Computed values

Formula; Symmetry; Case; Method; Result
Na2Zn2O3; P43212; -; r2SCAN; "mass per unit volume 4.21 g/cm3; decomposition energy ΔE_d (compound minus competing phases) -16 meV per atom; cohesion energy 3.53 eV per atom"
hexagonal YNi3Ge2; P6/mmm; -; r2SCAN; theoretical band gap E_g 0.00 eV
monoclinic Tl3LaO6; P21/m; gap: HSE06, wavelength: 589, thickness: 500; an independent-particle absorption spectrum (r²SCAN, shifted to HSE06's gap); "theoretical blueshift of the optical absorption onset from the electronic band gap 0.22 eV; refractive index at a wavelength of 589 nm 2.71; optical anisotropy Δn (589 nm) 0.182"
hexagonal SrNi2Ge (0001) surface; P63/mmc; no spin; PBEsol; surface energy γ 1.02 J/m2